With r2SCAN+U, we obtain for YbCrF$_5$ (No. 15) a Fermi-level density of states of 0.82 per eV per atom.